First-principles data

HSE06+D3(BJ) gives Sn4SSe7 (P3m1) (remark: doubtful: it includes the strain energy of another functional's geometry) a formation energy of -0.45 eV per atom. PET-OMat-S (machine-learned potential) gives Mn2InGe (I4mm, No. 107) a formation energy of 0.05 eV per atom.